First-principles data

anion-substituted WZ Zn0.67Mg0.33O ([S] = 4.17% of anions), unstressed, one Zn32Mg16O46S2 SQS, uniform polarity inversion across the flat-layer hexagonal state by PBEsol (remark: the same calculation in r2SCAN+rVV10 missed its lab check; real films switch at far lower fields) -> intrinsic Ec from the steepest slope of the path (forward) 12.6 MV/cm, Ec,int from the path's maximum slope, backward direction 11.8 MV/cm
polar orthorhombic (Pca21) HfO2 with Y on 6.25% of the cation sites and Mo on 3.12% of the cation sites, fully relaxed at zero stress, one Hf29Y2MoO64 special quasirandom structure, uniform switching path that exchanges the polar and spacer layers by r2SCAN (remark: the same calculation in r2SCAN+rVV10 missed its lab check; another path to the same state is lower; real films switch at far lower fields) -> intrinsic Ec from the steepest slope of the path (forward) 16.4 MV/cm, Ec,int from the path's maximum slope, backward direction 14.0 MV/cm